Q: What does r²SCAN with HSE06 band edges give for crystalline TaC/ZrO2, with 4.5 interfacial O atoms per nm² (remark: a learned potential made the glass; doubtful)?
A: The ΦBp is 2.772 eV.